Simulation summary

Mg2HgSe3 (space group Cmc21), (110) surface / DFT (r2SCAN) / surface energy: 0.33 J/m²
Mg4CoNi2C5 (space group P-1), (011) face / r2SCAN+rVV10 (remark: may be polar) / surface energy: 1.25 J/m²
YPdAu2 (space group Pmmn), (021) face / DFT (r2SCAN) / surface energy: 1.19 J/m²
MgHgZn2Se4 (space group I-42m), (001) surface / DFT (r2SCAN) / surface energy: 0.51 J/m²
Sc3MgRh2 (space group P4/mmm), (001) face / DFT (r2SCAN) / surface energy: 0.99 J/m²
Ba2CdTe3 (space group Pnma), (100) face / r2SCAN+rVV10 / surface energy: 0.56 J/m²
CuPdSbS3 (space group P212121), (100) face / r2SCAN+rVV10 / surface energy: 0.62 J/m²
MgAg6Sn (space group P4/mmm), (100) face / DFT (r2SCAN) / surface energy: 0.86 J/m²
Lu3Al (space group P63/mmc), (10-11) face / DFT (r2SCAN) / surface energy: 1.32 J/m²
YWN2 (space group P-1), (221) face / DFT (r2SCAN) (remark: perhaps lowered by a distortion) / surface energy: 1.25 J/m²
CsGaO2 (space group Fd-3m), (110) face / DFT (r2SCAN) / surface energy: 0.75 J/m²
AgCuGa2Te2Se2 (space group C2), (120) face / r2SCAN+rVV10 / surface energy: 0.49 J/m²